1. NiAl (CsCl prototype), Σ5 (310)[001] symmetric tilt GB, W on Ni site, replacing Ni at the most compressed boundary site, coverage of one solute atom per 0.78 nm²: r2SCAN meta-GGA (remark: not checked against measurements) solute binding energy relative to a substitutional site in bulk NiAl, negative if bound -0.20 eV